Calculated properties

Q: What does HSE06 give for the (V_O–Ca_Hf) defect complex in monoclinic hafnium oxide (P21/c, monoclinic) (charge +1, spin 1/2, on the O site with 3 Hf at a mean 2.08 Å, about C1 symmetry, nucleus: O with 3 Hf at 2.04 to 2.19 Å, 2.54 Å from the atom with the most spin) (remark: this charge is never the stable one)?
A: The net p spin on the atom (in its PAW sphere) is 0.082 electrons.

Q: What does r2SCAN with semicore states give for a Ga atom (bonded to 4 O at 1.81 to 1.90 Å) in amorphous oxide of In and Ga in the atomic ratio 1:2 (defect-free, melt-quenched sample 3) (remark: such values missed their lab check; a learned potential made the glass)?
A: The quadrupole coupling C_Q of ⁷¹Ga is 22.7 MHz.

Task: estimate the rev-vdW-DF2 result for an ordered monolayer of the thiol C4H10S (R-SH → RS* + ½ H2, R = butyl) on adsorbate-free Re(0001) surface (molecules packed at 5.08 per nm², 1 to a cell) (remark: this kind of calculation missed its lab check).
Answer: monolayer thickness (from the uncoated surface's top atom to the molecules', not counting H) 7.0 Å

Q: What does PBEsol on rescaled r2SCAN geometries give for a freestanding [110]-oriented nanowire, 1.57 nm in diameter, of tantalum phosphide (I41md, tetragonal) (58 atoms per unit cell, composition Ta29P29, T = 300 K, transport along the wire axis) (remark: not checked against measurements; partly reconstructed from the ideal cut)?
A: The ballistic conductance (Fermi level shifted by -0.2 eV) is 5.69 G₀, the ballistic conductance (Fermi level shifted by -0.1 eV) is 5.54 G₀, the ballistic conductance (Fermi level shifted by +0.1 eV) is 5.70 G₀ and the ballistic conductance (Fermi level shifted by +0.2 eV) is 5.98 G₀.

Task: estimate the PBEsol result for the band of the O-H stretch of OH bonded to Si (one mode per cell) at the reacting site after the step O-H* + HfCl4 → O-HfCl3* + HCl on β-Si3N4(0001) with 6.0 OH and 6.0 NH per nm² (1.5 nm² cell) (remark: not checked against measurements; the product may have lower forms).
Answer: infrared intensity (per cell, field normal to the surface) 43 km/mol

Q: What does HSE06 + one-dimensional multiphonon theory give for Au on Si's site next to N on Si's site in diamond cubic Si (Fd-3m) (net spin 2 μB at charge 0 and 1 μB at charge -1) (remark: the spin is unsure; from an extrapolated curve; other routes probably dominate; such values missed their lab check badly, and real capture can be far faster)?
A: The direct multiphonon capture cross-section at 300 K (hole capture at charge -1) is 1.1e-20 cm², the direct multiphonon capture cross-section at 150 K (hole capture at charge -1) is 2.9e-24 cm², the direct multiphonon capture cross-section at 450 K (hole capture at charge -1) is 7.4e-19 cm², the direct multiphonon capture coefficient at 300 K (hole capture at charge -1) is 1.8e-13 cm³/s and the activation energy of the capture cross-section near 300 K (hole capture at charge -1) is 0.29 eV.

Q: What does HSE06 give for a Ga vacancy near the SiO2 interface on both polar faces of Al0.25Ga0.75N (site 5.8 Å inside Al0.25Ga0.75N from interface 1, where the metal face (0001) of Al0.25Ga0.75N meets SiO2, with 4 N nearest neighbours) (remark: one site in one model; a broken-symmetry spin state; this method missed its lab check)?
A: The transition level above valence band of Al0.25Ga0.75N (0/-1) is 1.06 eV, the transition level below conduction band of Al0.25Ga0.75N (0/-1) is 2.65 eV, the transition level above valence band of amorphous SiO2 (0/-1) is 1.96 eV and the transition level below conduction band of amorphous SiO2 (0/-1) is 5.51 eV.

Q: What does r2SCAN+rVV10 give for a surface Pt atom (bonded to 9 Pt, and to Cl of the adsorbate; level with the adsorbate-free surface's top heavy atom; one of 4 alike) beside the adsorbed product of the step WCl5 → WCl4* + Cl* on bare Pt(111) slab (θ = 0.94 nm⁻²) (remark: the program warned about the relaxation's electronic state; the product may have lower forms)?
A: The shortest bond length Pt-Pt is 2.67 Å, the longest bond length Pt-Pt is 3.01 Å and the bond length Pt-Cl (to the adsorbate) is 2.46 Å.

Task: estimate the ωB97M-V/C-PCM//B3LYP-D4 with no outer waters result for [Ge(OH)6]²⁻ + C9H7NO ⇌ [Ge(C9H6NO)(OH)5]²⁻ + H2O in water (ligand, in any protonation state: 8-hydroxyquinolinate) (remark: not checked against measurements, and ωB97M-V/SMD's mean absolute error on binding constants is 9.3 log units).
Answer: log10 of the equilibrium constant at 25 °C 0.4

Q: What does ωB97X-V give for the transition state of the gas-phase oxidative addition RuCl2(CO)2 + SiH2Cl2 → Ru(SiH2Cl)Cl3(CO)2 (triplet path)?
A: The Si-Cl distance (breaking bond) is 2.61 Å, the Si-Cl Mayer bond order (breaking bond) is 0.37, the Ru-Si distance (forming bond) is 2.58 Å, the Ru-Si Mayer bond order (forming bond) is 0.56, the Ru-Cl distance (forming bond) is 2.34 Å and the Ru-Cl Mayer bond order (forming bond) is 0.80.

Q: What does CCSD(T)//ωB97X-D3(BJ) give for the gas-phase dissociative ionization e⁻ + TiCl2(OMe)2 → TiCl(OMe)2 + Cl⁺ + 2 e⁻ (remark: not checked against measurements; some of this molecule's thresholds have a large triples correction)?
A: The thermochemical threshold energy at 0 K is 17.13 eV.

Task: estimate the optB88-vdW//rev-vdW-DF2 result for the decomposition of adsorbed SiHI3 to adsorbed SiI3 and adsorbed H on the silicon-terminated (10-11) face of hexagonal MoSi2 (remark: the same calculation in rev-vdW-DF2 missed its lab check; the saddle is mainly another motion than the bond's breaking; further bonds break past the saddle).
Answer: activation barrier from the adsorbed reactant 0.19 eV and energy of the transition state relative to the gas-phase reactant -0.64 eV

Q: What does rev-vdW-DF2 give for CH2NH2* → CH2NH* + H* on Al/Cu-terminated η2-CuAl(001) (axes b < c < a)?
A: The N-H distance in the transition state (breaking bond) is 1.71 Å, the magnitude of the transition state's imaginary frequency (rigid slab) is 846 cm-1, the net Bader charge on the adsorbate in the transition state is -1.59 e and the zero-point correction to the forward barrier is -0.25 eV.

Task: estimate the TASK on r2SCAN geometries result for MgZnO2 (Pmc21) with In replacing 12.5% of the Mg atoms, i.e. 2.6×10²¹ In atoms per cm³ (atomically ordered alloy, neutral dopants on a regular lattice, r2SCAN cell of the dopant-free crystal, SOC off) (remark: not checked against measurements).
Answer: theoretical band gap of the undoped host 3.776 eV

Q: What does rev-vdW-DF2 give for Ni(EtCp)2 adsorbed on Ni/Si-terminated NiSi(010) (axes b < a < c)?
A: The zero-point energy change on adsorption is 0.03 eV, the net Bader charge on the adsorbate is -1.00 e, the work function change on adsorption (one adsorbate per 1.73 nm²) is -0.61 eV and the highest harmonic wavenumber of the adsorbate is 3152 cm-1.

Task: estimate the ωB97M-V/SMD//B3LYP-D4 result for the aqueous oxidation of the Ge-Ge bond of GeH(GeH3)(OH)-GeH3 (a cluster model of germanium) by H2O2 with HCl (3 further explicit waters, etchant at 1 mol/L, its parts already together, multistep oxidation) (remark: this method missed its lab check; in ωB97M-V/SMD it lies below a neighboring minimum, so is no barrier from that side).
Answer: Gibbs energy of the second transition state relative to the separated reactants (H transfer, 25 °C) 25.8 kJ/mol